| Crystal | Space group | Case | Functional | Result |
|---|---|---|---|---|
| CdAg2SiTeS3 | Cm | In_Si | the study of a defect (r2SCAN, against HSE06's band edges) | defect's formation energy in mid-gap, under the growth that favours it 0.16 eV |
| 6H-carborundum | - | Mg_Si | the study of a defect (r2SCAN, against HSE06's band edges) | defect's formation energy in mid-gap, under the growth that favours it 3.39 eV |
| BeZn3Se4 | P-43m | Mo_Zn | the study of a defect (r2SCAN, against HSE06's band edges) | defect's formation energy in mid-gap, under the growth that favours it 2.75 eV |
| InS | Pnnm | Fe on In's site | the study of a defect (r2SCAN, against HSE06's band edges) | defect's formation energy in mid-gap, under the growth that favours it 1.34 eV |
| SnZnCu2Se2S2 | Fmm2 | F_i | the study of a defect (r2SCAN, against HSE06's band edges) | defect's formation energy in mid-gap, under the growth that favours it 1.16 eV; interstitial's formation energy in mid-gap, from its element -2.18 eV |
| orthorhombic diruthenium trisilicide | - | Al_i | the study of a defect (r2SCAN, against HSE06's band edges) | defect's formation energy in mid-gap, under the growth that favours it 1.58 eV; interstitial's formation energy in mid-gap, from its element 0.89 eV |
| PrSbO4 | P21/c | H_i | the study of a defect (r2SCAN+rVV10, against HSE06's band edges, with one trapped carrier's self-interaction removed) | defect's formation energy in mid-gap, under the growth that favours it -0.36 eV |
| SnLa3O6 | R-3 | Na_La | the study of a defect (r2SCAN, against HSE06's band edges) | defect's formation energy in mid-gap, under the growth that favours it -0.67 eV; defect's formation energy in mid-gap on its cheapest site, under the growth that favours it -0.67 eV |
| GeSe2 (germanium(IV) selenide) | Fdd2 | Li_i | the study of a defect (r2SCAN, against HSE06's band edges, with one trapped carrier's self-interaction removed) | defect's formation energy in mid-gap, under the growth that favours it 0.11 eV; interstitial's formation energy in mid-gap, from its element -1.91 eV |
| Sn2Cd2Sb3As | C2 | Tl_i | the study of a defect (r2SCAN+rVV10, against HSE06's band edges) | defect's formation energy in mid-gap, under the growth that favours it 1.23 eV; interstitial's formation energy in mid-gap, from its element 1.11 eV |
| CuAu-ordered In0.5Al0.5As | - | Hg_Al | the study of a defect (r2SCAN+rVV10, against HSE06's band edges) | defect's formation energy in mid-gap, under the growth that favours it 0.48 eV |
| HgAg2GeTeSe3 | Cm | Br_i | the study of a defect (r2SCAN+rVV10, against HSE06's band edges) | defect's formation energy in mid-gap, under the growth that favours it 1.77 eV; interstitial's formation energy in mid-gap, from its element 0.69 eV |